Crystal; Symmetry; Case; Functional; Ionization energy [eV]
Sn5HgSe6; C2/m; (010) surface, 12.5 Å film; optPBE-vdW; 4.58